Calculated properties

amorphous HfO2 with 6.7×10¹⁴ OH/cm², reaction [C6H6N]* + HfCpCl3 → Cl* + [C6H6N]Hf(C5H5)Cl2 (HfCpCl3 = trichloro(cyclopentadienyl)hafnium) at a full inhibitor layer of aniline (bound by aniline + OH* → C6H6N* + H2O; 4.2 per nm²), less one molecule per cell,, simulation cell cross-section 1.19 nm² by optB88-vdW//r2SCAN+rVV10 (remark: not checked against measurements; one patch of a glass that a learned potential made) => reaction energy (from the separated reactants to the separated products) 0.34 eV